First-principles data

MgAg2SnS4 in P-42m, biaxial ε_∥ = -3%, (001) plane / HSE06 / calculated band gap: 1.71 eV
Zr2WIn in P4/mmm / r²SCAN / atomic volume: 20.5 A^3/atom
NaGaSTe in Cc / PBEsol (remark: without LO-TO splitting) / top zone-centre optical mode: 353 cm⁻¹
HfRuCoAl in F-43m / SCAN (remark: doubtful: the gap is so narrow that the bands may be crossed or inverted) / calculated smallest valence-to-conduction band gap at the same k-point: 0.104 eV
TiSnPtSe6 in P312 / r2SCAN0 / calculated band gap: 1.80 eV
CaNbNO2 in P4mm / DD-r2SCANH / calculated band gap: 3.84 eV [measured: CaNbNO2 (Pnma): optical gap 1.9 eV (powder, diffuse reflectance onset)]
CsYHgBr6 in P312, at 1 GPa / r²SCAN (remark: without LO-TO splitting) / top zone-centre optical mode: 202 cm⁻¹
thortveitite-type Sc2Ge2O7 in C2/m, +3% biaxial strain in the (100) plane / r2SCAN+D3(BJ)-ATM / calculated band gap: 4.74 eV
LaY2In3 in P4/mmm / r²SCAN / atomic volume: 27.9 A^3/atom
SrGa2B2O7 in R32 / MS-PBEl (remark: doubtful: it includes the strain energy of another functional's geometry) / formation energy per atom: -2.31 eV atom⁻¹
InAlSe3 in C2/m, under 6 GPa / HSE06+D3(BJ) / calculated band gap: 0.87 eV
PbCdS2 in P3m1 / LDA / calculated band gap: 0.92 eV
Pd3Pt3Ag2 in C2/m / HSE06 / formation energy per atom: -0.05 eV atom⁻¹
TiRuNiAl in F-43m, in the unit cell of TiRuRhAl / LDA / net magnetization: 0.00 Bohr magnetons per atom
Ni3Ag2Bi in P-6m2 / HISS / atomic volume: 16.7 A^3/atom
La2Ru3Fe in R-3m / PBEsol (remark: without LO-TO splitting) / top zone-centre optical mode: 240 cm⁻¹